Calculations on the reaction HfCp2Cl2 → C10H9Cl2Hf* + H* (by C-H scission; HfCp2Cl2 = dichlorobis(cyclopentadienyl)hafnium) at a full inhibitor layer of butanethiol (bound by BuSH → C4H9* + S* + ½ H2; 2.7 per nm²) on bare W(110) surface (simulation cell cross-section 1.48 nm²) with rev-vdW-DF2//r²SCAN+rVV10 (remark: not checked against measurements; the inhibitors move aside, over an unknown barrier) yield a transition-state energy (relative to the separated reactants) of 1.00 eV, an activation barrier (from the adsorbed state) of 1.78 eV, a shift of the transition-state energy by the inhibitor (inhibited less uninhibited surface, each at its best site) of 2.87 eV and a reaction energy (from the separated reactants to the adsorbed products) of 0.28 eV.
Calculations on the reaction N-H* + HfCl4 → N-HfCl3* + HCl at a full inhibitor layer of methanesulfonic acid (bound by MeSO3H + NH2* → CH3SO3* + NH3; 3.4 per nm²), less one molecule per cell, on amorphous Si₃N₄ with surface densities of 4.3 NH₂ and 4.3 NH per nm² (simulation cell cross-section 1.16 nm²) with ωB97M-V//r²SCAN+rVV10 (remark: not checked against measurements; an unconfirmed saddle; its edge-sharing tetrahedra may be unusually reactive; one patch of a glass that a learned potential made; the slab has a lower form) yield a transition-state energy (relative to the separated reactants) of -0.11 eV, an activation barrier (from the adsorbed state) of 1.20 eV and a shift of the transition-state energy by the inhibitor (inhibited less uninhibited surface, each at its best site) of 1.21 eV.
Calculations on the reaction Hf(OtBu)4 → C16H35HfO4* + H* (by C-H scission; Hf(OtBu)4 = tetrakis(tert-butoxo)hafnium) at a full inhibitor layer of ethanol (bound by EtOH → C2H5O* + ½ H2; 5.7 per nm²), less one molecule per cell, on bare Ru(0001) surface (simulation cell cross-section 1.57 nm²) with r²SCAN+rVV10 (remark: not checked against measurements; an unconfirmed saddle; the inhibitors move aside, over an unknown barrier) yield a transition-state energy (relative to the separated reactants) of 0.14 eV, an activation barrier (from the adsorbed state) of 1.04 eV and a shift of the transition-state energy by the inhibitor (inhibited less uninhibited surface, each at its best site) of 2.45 eV.
With HSE06-D3(BJ)//r²SCAN+rVV10, we obtain for the reaction O-H* + Hf(NMe2)4 → O-Hf(NMe2)3* + HNMe2 (Hf(NMe2)4 = tetrakis(dimethylamido)hafnium) at a full inhibitor layer of aniline (bound by aniline + OH* → C6H6N* + H2O; 3.6 per nm²) on (0001) surface of wurtzite CoO bearing 5.7 bridging OH groups per square nanometre, representing cobalt native oxide (simulation cell cross-section 1.40 nm²) (remark: not checked against measurements) a transition-state energy (relative to the separated reactants) of 0.56 eV and an activation barrier (from the adsorbed state) of 1.43 eV.
Calculations on the reaction HfCl4 → HfCl3* + Cl* at a full inhibitor layer of butylphosphonic acid (bound by BuPO3H2 → PC4H10O3* + ½ H2; 5.9 per nm²), less one molecule per cell, on bare Mo(110) surface (simulation cell cross-section 1.54 nm²) with optB88-vdW//r²SCAN+rVV10 (remark: not checked against measurements; a lower path may exist; an unconfirmed saddle; the reference layer relaxed to a lower form; the top may be a constrained point on the way into the layer) yield a transition-state energy (relative to the separated reactants) of 1.38 eV, an activation barrier (from the adsorbed state) of 1.91 eV and a shift of the transition-state energy by the inhibitor (inhibited less uninhibited surface, each at its best site) of 4.14 eV.
With PBE0-D3(BJ) on r²SCAN+rVV10 geometries, we obtain for the reaction C=C + H2O → C(OH)-CH of one molecule with one C=C bond in hydrogenated amorphous carbon (a-C:H) with 36% H (modelled as C96H54) (at one 1.34 Å bond picked as typical, with the attacked C bonded to 1 H and 2 C, and the double bond's other C to 3 C at angles of 117° and 126° to the bond) (remark: barely checked against measurements; the glass is a bond-switching model; probably about 0.2 eV too low, to judge by coupled cluster on molecules) a transition-state energy (relative to the free gas and the empty glass) of 2.84 eV and an activation barrier (from the molecule's lowest state beside the bond) of 2.53 eV.
Calculations on the reaction O-H* + Ru(chd)(CO)3 → O-Ru(CO)3(chd·H)* (Ru(chd)(CO)3 = tricarbonyl(1,3-cyclohexadiene)ruthenium) at a full inhibitor layer of butylphosphonic acid (bound by BuPO3H2 + OH* → PC4H10O3* + H2O; 3.4 per nm²), less one molecule per cell, on amorphous SiO₂ with 4.1 OH/nm² (simulation cell cross-section 1.45 nm²) with ωB97M-V//r²SCAN+rVV10 (remark: not checked against measurements; one patch of a glass that a learned potential made; the slab has a lower form) yield a transition-state energy (relative to the separated reactants) of 1.81 eV, an activation barrier (from the adsorbed state) of 2.75 eV, a shift of the transition-state energy by the inhibitor (inhibited less uninhibited surface, each at its best site) of 1.91 eV and a reaction energy (from the separated reactants to the adsorbed products) of 0.29 eV.
Calculations on the reaction O-H* + Ru(tmm)(CO)3 → O-Ru(CO)3(tmm·H)* (Ru(tmm)(CO)3 = tricarbonyl(trimethylenemethane)ruthenium) at a full inhibitor layer of bis(dimethylamino)dimethylsilane (bound by SiMe2(NMe2)2 + H* → SiC4H12N* + C2H7N; 3.1 per nm²) on amorphous Ta2O5 with 4.7 OH per nm² (1.27 nm² cell) with HSE06-D3(BJ)//r²SCAN+rVV10 (remark: not checked against measurements; from a constrained structure, not a true saddle; one patch of a glass that a learned potential made; the slab has a lower form; the true top may be higher) yield a transition-state energy (relative to the separated reactants) of 2.32 eV, an activation barrier (from the adsorbed state) of 2.77 eV and a shift of the transition-state energy by the inhibitor (inhibited less uninhibited surface, each at its best site) of 2.19 eV.
With r²SCAN on r²SCAN+rVV10 geometries, we obtain for the reaction B-O + HF → B-F + H-O of one molecule with one B-O bond in B/P co-doped amorphous silica (3 B and 2 P per 14 Si, Si₂₈B₆P₄O₇₅ supercell) (at one 1.37 Å bond of the attacked BO3 unit, selected for low transition-state energy, the leaving O bridging 1 B and 1 Si at an angle of 127°) (remark: barely checked against measurements; the glass is a bond-switching model; probably about 0.2 eV too low, to judge by coupled cluster on molecules) a transition-state energy (relative to the free gas and the empty glass) of 0.66 eV and an activation barrier (from the molecule's lowest state beside the bond) of 0.99 eV.
With rev-vdW-DF2//r²SCAN+rVV10, we obtain for the reaction Ru(dmbd)(CO)3 → Ru(dmbd)(CO)2* + CO* (Ru(dmbd)(CO)3 = tricarbonyl(2,3-dimethylbutadiene)ruthenium) at a full inhibitor layer of acetic acid (bound by AcOH → C2H3O2* + ½ H2; 5.6 per nm²) on clean TiN(100) surface (simulation cell cross-section 1.78 nm²) (remark: not checked against measurements; from a constrained structure, not a true saddle) a transition-state energy (relative to the separated reactants) of 3.24 eV and a shift of the transition-state energy by the inhibitor (inhibited less uninhibited surface, each at its best site) of 3.81 eV.
Calculations on the reaction O-H* + Hf(MeCp)2Me(OMe) → O-Hf(MeCp)2(OMe)* + CH4 (Hf(MeCp)2Me(OMe) = methoxo(methyl)bis(methylcyclopentadienyl)hafnium) at a full inhibitor layer of bis(dimethylamino)dimethylsilane (bound by SiMe2(NMe2)2 + H* → SiC4H12N* + C2H7N; 1.7 per nm²), less one molecule per cell, on amorphous HfO₂ with 6.7 OH/nm² (simulation cell cross-section 1.19 nm²) with ωB97M-V//r²SCAN+rVV10 (remark: not checked against measurements; a spectator ligand has slipped on or left its metal; one patch of a glass that a learned potential made) yield a transition-state energy (relative to the separated reactants) of 0.39 eV, an activation barrier (from the adsorbed state) of 1.94 eV, a shift of the transition-state energy by the inhibitor (inhibited less uninhibited surface, each at its best site) of 0.88 eV, a reaction energy (from the separated reactants to the adsorbed products) of -2.13 eV and a reaction energy (from the separated reactants to the separated products) of -1.87 eV.
Calculations on the reaction [C2F3O2]* + Hf(NMe2)4 → NMe2* + [C2F3O2]Hf(NMe2)3* (Hf(NMe2)4 = tetrakis(dimethylamido)hafnium) at a full inhibitor layer of CF3COOH (bound by CF3COOH → C2O2F3* + ½ H2; 6.1 per nm²) on bare Cu(111) surface (simulation cell cross-section 1.48 nm²) with r²SCAN+rVV10 (remark: not checked against measurements; a lower path may exist; from a constrained structure, not a true saddle) yield a transition-state energy (relative to the separated reactants) of 3.67 eV.